DFT-r2SCAN predicts that W5Mo11 intermetallic (space group Pm, monoclinic) has a volume of 15.7 Å³/atom.
DFT-PBEsol predicts that Rh6GeAs3 (space group P-6m2) has a volume of 16.1 Å³/atom.
DD-r²SCANH with spin-orbit coupling predicts that LiCuMgSe2 (space group P3m1) has an excess of the least direct gap over the band gap by DD-r2SCANH of 0.00 eV.
DFT-HSE06 gives SrIn2Se2 (strontium indium selenide) (space group R-3m, rhombohedral) a theoretical least direct gap of 1.17 eV and a theoretical band gap with spin-orbit coupling of 1.00 eV.
DFT-r2SCAN predicts that a (10-1) slab of Ti6InGa2 intermetallic (space group C2/m, monoclinic) has a surface energy of 1.72 J/m2.
DFT-PBEsol gives a (221) slab of V6NiGe (vanadium nickel germanide) (space group Pm-3, cubic) a surface energy of 2.82 J/m2.
r²SCAN+rVV10 predicts that Ag2HgSnTe4 (silver mercury tin telluride) (space group P3m1, trigonal) has a shear modulus of 7 GPa and a Young's modulus of 19 GPa.
DFT-r2SCAN gives VCrCo2 intermetallic (space group Fm-3m, cubic) a volume of 11.8 Å³/atom.
DFT-r2SCAN gives ScZr3N4 (scandium zirconium nitride) (space group Pm-3m, cubic) (face: (5 1 1)) a share of the equilibrium shape on {511} of 0.0 %.
DFT-r2SCAN predicts that Ag2Se (silver selenide) (space group P2_12_12_1, orthorhombic) has a bulk modulus of 65 GPa.
DFT-r2SCAN gives D022 NbPd3(111) surface (space group I4/mmm, tetragonal) a work function of 4.47 eV.
DFT-r2SCAN gives V2Si4O13(012) surface (space group P1, triclinic) (remark: may be polar) a surface energy of 1.30 J/m2.
DFT-r2SCAN predicts that Mg4BeGa4 intermetallic (space group C2/m, monoclinic) has a volume of 18.1 Å³/atom.
DFT-r2SCAN predicts that AcZrO2N (space group Pna2_1, orthorhombic) has a binding energy of a hydrogen-like donor of 9.5 meV, an orbital radius of a hydrogen-like donor of 16.2 Å and a static permittivity that screens a point charge of 46.2.
DFT-r2SCAN predicts that Sc2HfFe5Co intermetallic (space group R-3m, rhombohedral) has a mean energy of a set of vacancies of 2.86 eV.
DFT-r2SCAN predicts that MgMnW3N5 (magnesium manganese tungsten nitride) (space group R3m, rhombohedral) (remark: the magnetic order is undecided) has a net moment of 0.00 μB/atom.